DFT results

## NiAuCuIn (P42/mmc)
r2SCAN-L results
density of states within about 0.4 eV of the Fermi level: 0.423 states/eV per atom

## Fe9Al2In (P-3m1)
MACE-MPA-0 (machine-learned potential) results
volume: 12.6 Å³/atom

## FeRh3Al2 (P4/mmm)
DFT (PBEsol) results
formation energy: -0.73 eV/atom

## TiCo6Si5 (Cmmm), at 6 GPa
DFT (PBEsol) results
theoretical band gap: 0.00 eV

## O (P42/mnm)
DFT-LDA results
largest spin moment on one atom: 0.554 μB

## Li2PtH6 (Fm-3m)
DD-RSH-CAM results
theoretical band gap: 4.60 eV

## Fe3As2O8 (P-1), (001) biaxial strain, ε = +2%
DFT (PBEsol) results
volume: 12.6 Å³/atom

## C3I3N3 (R-3c), at 4.5 GPa
rVV10 results
volume: 18.2 Å³/atom

## V2SnS4Se2 (P3m1)
DFT-LDA results
remark: doubtful: the smearing may have much effect on the result
density of states within about 0.2 eV of the Fermi level: 0.883 states/eV per atom
spin polarisation near the Fermi level: -4.51 %
largest spin moment on one atom: 0.226 μB

## Ta4Ir (I4/m)
SevenNet-0 (machine-learned potential) results
volume: 17.5 Å³/atom

## AgMnTiS4 (Imma), -1.5% biaxial strain in the (001) plane
DFT (r2SCAN) results
net magnetic moment: 0.00 μB/atom

## Sc3RhGaAl2SnGe (Ima2)
rev-vdW-DF2 results
density of states within about 0.4 eV of the Fermi level: 0.360 states/eV per atom